{"formula": "CsCl-type CoFe", "case": "ε_biax = +3% in the (110) plane", "lab value": "unstrained Fe0.5Co0.5 (alloy): magnetic anisotropy constant -0.0068 MJ/m³ (293 K, K1); unstrained CoFe (Pm-3m): ordered moment 2.9 μB (for Fe, ordered alloy, neutron diffraction and magnetometer)", "xc": "DFT (LDA)", "density of states within about 0.2 eV of the Fermi energy [states/eV per atom]": 0.917, "average vF [10⁵ m/s]": 3.250, "spin polarization near EF [%]": -65.68, "largest local magnetic moment (spin contribution) [μB]": 2.640, "MCA energy (positive for easy-axis anisotropy) [meV/atom]": -0.051, "magnetocrystalline anisotropy energy density (positive for an easy axis) [MJ/m³]": -0.742}
{"formula": "Hg5S3Se2", "sg": "Cm", "case": "+2.4% axial strain in the [010] direction", "xc": "DFT (r2SCAN)", "largest Hg–ligand distance in the first coordination shell [Å]": 2.687, "average Poisson strain [%]": -0.922}